According to DFT-PBE, rhodochrosite (CMnO3) (-3% biaxial strain in (0001), no Poisson relaxation) has a magnetic moment per atom of 0.00 μB per atom.
According to DFT (LDA), Ag2 Li1 (#10) (+1.5% uniaxial strain along [010]) has a maximum first-shell bond length around lithium of 3.176 Å and an average Poisson strain of -0.768 %.